Computed values

amorphous HfO2 with 6.7 OH per nm², reaction [C3H4F3S]* + HfCl4 → Cl* + [C3H4F3S]HfCl3 at a full inhibitor layer of CF3C2H4SH (bound by CF3C2H4SH + OH* → C3H4SF3* + H2O; 3.3 per nm²), less one molecule per cell,, 1.19 nm² cell by rev-vdW-DF2//r²SCAN+rVV10 (remark: not checked against measurements; in the adsorbed product the ligand only bridges to the surface; one patch of a glass that a learned potential made) → reaction energy from the separated reactants to the adsorbed products -0.40 eV
amorphous SiO$_{2}$ with 4.1×10¹⁴ OH/cm², reaction O-[C3H9Si]* + NiCp2 → O-Ni(C5H5)* + [C3H9Si]C5H5 (NiCp2 = bis(cyclopentadienyl)nickel) at a full inhibitor layer of (dimethylamino)trimethylsilane (bound by SiMe3(NMe2) + H* → SiC3H9* + C2H7N; 2.8 per nm²), 1.45 nm² supercell by rev-vdW-DF2//r²SCAN+rVV10 (remark: not checked against measurements; its electronic state is in doubt; one patch of a glass that a learned potential made; the slab has a lower form) → reaction energy from the separated reactants to the adsorbed products 1.91 eV
clean Mo(110), reaction MoF6 → MoF6* (between the inhibitors) at a full inhibitor layer of trimethoxy(propyl)silane (bound by Si(nPr)(OMe)3 → SiC5H13O2* + CH2O* + ½ H2; 2.0 per nm²), 1.54 nm² supercell by optB88-vdW//r²SCAN+rVV10 (remark: not checked against measurements; other bonds change too) → reaction energy from the separated reactants to the adsorbed products -3.51 eV
clean Cu(111), reaction HfCl4 → HfCl3* + Cl* at a full inhibitor layer of isopropanol (bound by iPrOH → C3H7O* + ½ H2; 3.4 per nm²), less one molecule per cell,, 1.48 nm² supercell by r²SCAN+rVV10 (remark: not checked against measurements) → reaction energy from the separated reactants to the adsorbed products -1.00 eV